{"formula": "monoclinic GaAl3Sb4", "sg": "No. 6", "xc": "DFT-PBEsol", "density [g/cm³]": 4.542, "mean distance to the nearest neighbour [Å]": 2.659, "lattice constant a [Å]": 7.145, "lattice constant b [Å]": 4.344, "lattice constant c [Å]": 7.510, "β of the conventional cell [°]": 90.02}